We ran mBEEF on Al$_3$Cu$_3$NbTa (P4mm) (+1.5% biaxial strain parallel to (001)) and found that its volume per atom is 14.6 Å³ per atom.